Computed values

Within PBEsol, a neutral Se vacancy in a sheet of GaSe (under +2% of biaxial strain in its plane, 36-atom cell) is found to have an E<sub>vac</sub> − E<sub>CBM</sub> of 4.71 eV.

The (10-10) surface of TaNb2C3 (P-3m1) (10.9 Å film) was studied in PET-OMAD-S (machine-learned potential), where its surface energy per unit area equals 3.45 J m⁻².